Relaxed structures from a DFT study of Mn substituting for Ni at the Σ9 (221)[1-10] symmetric tilt grain boundary in CsCl-type NiAl

They can include metastable forms and reference structures, such as a clean host or a free molecule. Learned potentials proposed many of the starting structures, and made any amorphous part.

A slab (Al84MnNi83, net moment 4.3 μB), relaxed in r2SCAN with the first 21 atoms held:
168
Lattice="6.075 6.075 0 -6.075 6.075 0 0 0 39.63" pbc="T T F"
Ni -2.024 4.349 16.581
Ni 2.026 4.349 16.581
Ni 0.001 10.424 16.581
Ni -4.049 5.957 16.733
Ni 0.001 5.957 16.733
Ni 4.051 5.957 16.733
Al -2.024 2.251 17.849
Al 2.026 2.251 17.849
Al 0.001 8.326 17.849
Al 0.001 0.313 17.891
Al -2.024 6.388 17.891
Al 2.026 6.388 17.891
Al -4.049 4.27 18.435
Al 0.001 4.27 18.435
Al 4.051 4.27 18.435
Ni 0.001 2.087 19.417
Ni -2.024 8.162 19.417
Ni 2.026 8.162 19.417
Ni -4.049 6.499 19.472
Ni 0.001 6.499 19.472
Ni 4.051 6.499 19.472
Mn -4.046 5.404 5.876
Al -0.131 0.656 6.41
Al -1.89 6.734 6.41
Al 2.025 6.644 6.492
Ni -4.048 7.894 6.943
Ni 0.024 8.017 7.014
Ni 4.029 8.016 7.014
Al 0.008 3.284 7.256
Al -2.032 9.359 7.256
Al 2.026 9.285 7.354
Ni -2.078 4.608 7.771
Ni 0.052 10.681 7.775
Ni 2.025 4.563 7.856
Al 0 5.924 8.209
Al 4.05 5.924 8.209
Al -4.051 5.98 8.398
Ni -0.021 1.229 8.808
Ni -2.004 7.303 8.809
Ni 2.025 7.281 8.845
Al -2.03 2.595 9.278
Al 2.024 2.562 9.255
Al 0.003 8.669 9.279
Ni -0.002 3.936 9.684
Ni -2.023 10.011 9.685
Ni 2.025 10.012 9.749
Al -2.019 5.279 10.201
Al 2.025 5.257 10.211
Al -0.007 11.354 10.202
Ni -4.05 6.633 10.738
Ni 0.005 6.616 10.656
Ni 4.044 6.617 10.656
Al -0.006 1.908 11.164
Al -2.02 7.982 11.164
Al 2.025 7.974 11.183
Ni -2.026 3.259 11.645
Ni 0.001 9.333 11.645
Ni 2.025 3.243 11.654
Al -4.05 4.59 12.123
Al -0.001 4.59 12.096
Al 4.05 4.59 12.096
Ni 2.024 5.946 12.621
Ni -2.026 5.959 12.624
Ni -0.001 12.034 12.624
Al 0.001 7.305 13.04
Al 4.048 7.306 13.04
Al -4.05 7.31 13.071
Ni -0.006 2.543 13.566
Ni -2.021 8.618 13.566
Ni 2.024 8.611 13.573
Al -2.026 3.955 14.038
Al 2.025 3.954 14.038
Al 0 10.03 14.038
Ni -4.051 5.312 14.422
Ni -0.005 5.319 14.404
Ni 4.052 5.32 14.403
Al -0.002 0.493 15.149
Al -2.024 6.568 15.149
Al 2.024 6.563 15.147
Ni -4.051 8.038 15.364
Ni -0.001 8.032 15.355
Ni 4.049 8.032 15.355
Al -0.001 3.283 15.897
Al 2.025 9.349 15.902
Al -2.023 9.358 15.897
Al -2.026 5.567 20.413
Al 2.026 5.573 20.41
Al 0.002 11.642 20.412
Al -2.023 2.719 20.874
Al 2.025 2.719 20.874
Ni -4.051 4.185 20.871
Ni 0 4.189 20.866
Ni 4.048 4.188 20.866
Al -0.002 8.794 20.875
Ni 0.004 1.571 21.795
Ni -2.031 7.646 21.795
Ni 2.025 7.655 21.798
Al -4.05 6.241 22.144
Al -0.001 6.249 22.132
Al 4.051 6.249 22.132
Ni -2.026 4.795 22.666
Ni 2.024 4.801 22.656
Ni 0.001 10.87 22.665
Al 0 3.508 23.164
Al -2.026 9.583 23.164
Al 2.025 9.584 23.178
Ni -2.021 2.151 23.572
Ni 2.024 2.15 23.573
Ni -0.005 8.226 23.572
Al 0.004 0.786 24.091
Al -2.03 6.861 24.091
Al 2.024 6.87 24.088
Ni -0.003 5.532 24.528
Ni 4.05 5.532 24.528
Ni -4.051 5.525 24.564
Al 2.024 4.183 25.031
Al -0.001 10.246 25.05
Al -2.026 4.171 25.05
Ni 0.008 2.82 25.516
Ni -2.036 8.895 25.516
Ni 2.024 8.895 25.543
Al -4.051 7.553 25.995
Al -0.008 7.56 25.971
Al 4.054 7.56 25.971
Ni 0.009 0.118 26.502
Ni -2.035 6.193 26.502
Ni 2.024 6.214 26.494
Al -0.006 4.856 26.905
Al 4.052 4.857 26.905
Al -4.052 4.845 26.951
Ni -2.024 3.538 27.445
Ni 2.023 3.57 27.396
Ni -0.005 9.613 27.445
Al 0.003 2.117 27.886
Al -2.034 8.191 27.886
Al 2.022 8.2 27.916
Ni -0.011 6.828 28.282
Ni 4.056 6.828 28.281
Ni -4.052 6.808 28.358
Al -2.027 5.569 29.065
Al 2.023 5.6 29.052
Al -0.003 11.644 29.065
Ni -0.01 4.121 29.211
Ni 4.057 4.121 29.211
Ni -4.051 4.112 29.278
Al 2.023 2.838 29.664
Al -2.012 2.775 29.764
Al -0.017 8.85 29.764
Ni 0.047 1.689 30.379
Ni -2.077 7.764 30.378
Ni 2.023 7.827 30.423
Ni 0 6.201 30.597
Ni 4.048 6.202 30.596
Ni -4.051 6.12 30.735
Al 0.031 3.783 31.638
Al -2.06 9.858 31.639
Al 2.024 9.925 31.844
Al -2.023 5.888 31.925
Al 2.024 5.959 31.906
Al -0.005 11.962 31.923
Al -4.052 7.969 32.138
Al 0.027 7.847 32.309
Al 4.019 7.848 32.309
Ni -1.855 3.92 33.119
Ni 2.023 4.006 33.121
Ni 0.02 5.558 33.123
Ni 4.029 5.558 33.123
Ni -0.173 9.995 33.118
